We ran r²SCAN with spin–orbit coupling on Cu₂SiSeS₂ in Imm2 (remark: The undoped crystal's own electrons and holes change the coefficient by 10 μV/K or more up to 10¹⁹ per cm³ at 600 K and up to 10²⁰ at 900 K, and the second set's often at heavier doping and lower temperature too. Those values, of which some even have their sign reversed, hang on the gap, and on giving electrons and holes the same relaxation time. r2SCAN usually makes a gap too narrow. HSE06 gives these bands a gap of 1.26 eV) and found that its intrinsic Seebeck coefficient at 300 K is -370 μV K⁻¹, its intrinsic Seebeck coefficient at 600 K is -227 μV K⁻¹ and its intrinsic Seebeck coefficient at 900 K is -187 μV K⁻¹. When InAsS₄ in I4̄ is calculated with r²SCAN and r²SCAN+rVV10, the total (electronic + ionic) dielectric constant is 9.1. When wurtzite-derived Mg₂SbN₃ is calculated with DFT (r2SCAN), the root-mean-square displacement of magnesium atoms along a at 298 K is 0.073 angstrom, the root-mean-square displacement of magnesium atoms along b at 298 K is 0.073 angstrom, the root mean square atomic displacement (Mg, ∥ c, 298 K) is 0.080 angstrom, the root-mean-square displacement of antimony atoms along a at 298 K is 0.060 angstrom, the root-mean-square displacement of antimony atoms along b at 298 K is 0.061 angstrom and the root mean square atomic displacement (Sb, ∥ c, 298 K) is 0.061 angstrom. When Ag₂Mn₃S₆ in C2/m is calculated with DFT (r2SCAN), the vibrational Helmholtz energy A_vib at 50 K is 34 meV/atom, the vibrational Helmholtz energy A_vib at 100 K is 29 meV/atom, the vibrational Helmholtz energy A_vib at 200 K is 10 meV/atom, the vibrational Helmholtz energy A_vib at 298 K is -19 meV/atom, the vibrational Helmholtz energy A_vib at 600 K is -151 meV/atom and the vibrational Helmholtz energy A_vib at 1000 K is -386 meV/atom. We ran r²SCAN+U on La7Mo7O30 in R-3 (at 600 K) and found that its third-order force as a percentage of the second-order force for classical thermal displacements is 21, its four-phonon share of heat-carrying phonon scattering in per cent is 11 and its off-diagonal contribution to lattice thermal conductivity in percent is 49. We ran DFT (r2SCAN) on alpha-cadmium chromate and found that its specific heat capacity at constant volume c_V (T = 298 K) is 0.484 J g⁻¹ K⁻¹. When NaSr3SbO6 in R-3c is calculated with DFT (r2SCAN) (remark: without LO-TO splitting), the maximum zone-center phonon frequency (no LO-TO splitting) is 644 cm-1. When MgTe in Fm-3m is calculated with r²SCAN+rVV10, the average self-force constant of Mg is 47 N/m and the average self-force constant of Te is 71 N/m.